Crystal, Symmetry, Method, Remark, Electron mass in the heaviest direction [mₑ]
LiBiMgCl6, No. 146, r2SCAN+rVV10, or more, 50